Computed values

compound & symmetry & case & functional & ⁶⁹Ga nuclear quadrupole coupling eQV_zz/h [MHz] & site spin magnetisation (Voronoi-cell integration) [electrons] \\
\hline
wurtzite GaN & P63mc & Be on Ga's site next to interstitial F, charge -1, spin 1/2, about Cs symmetry, nucleus: Ga with 4 N at 1.96 to 1.97 Å, 2.46 Å from the atom with the most spin & r2SCAN on HSE06 geometries & 5.53 & 0.002 \\